Formula  Space group  Case  Method  Result
CaSi2Sb  P21  -  r2SCAN  energy of formation -0.5 eV/atom
CrTi2O6  P4_2/mnm  bands: r2scan, kelvin: 600  r2SCAN+DMFT on the frontier bands at 600 K  instantaneous local moment along one axis by DMFT on the frontier bands 2 μB